First-principles data

When the reaction APTES → C9H22NO3Si* + H* (by N-H scission, opening one of the surface's Si-O bonds; APTES = (3-aminopropyl)triethoxysilane) on methylated a-SiO2 representing SiOCH, with surface densities of 2.8 nm⁻² for Si-CH3 and 1.4 nm⁻² for OH (1.45 nm² supercell, gas pressure 10 Pa) is calculated with transition-state theory on ωB97M-V//r2SCAN+rVV10 (remark: r2SCAN+rVV10 missed its lab check on sticking probabilities; one patch of a glass that a learned potential made; the product can fall back, so it assumes a further step that takes 1 s; the slab may have a lower form; with estimated vibrations), the common logarithm of the net per-site reaction rate in s⁻¹ at 150 °C, competition from other reactions ignored is -7.3, the common logarithm of the net per-site reaction rate in s⁻¹ at 250 °C, competition from other reactions ignored is -9.4, the common logarithm of the net per-site reaction rate in s⁻¹ at 350 °C, competition from other reactions ignored is -10.9 and the common logarithm of the net per-site reaction rate in s⁻¹ at 450 °C, competition from other reactions ignored is -12.0.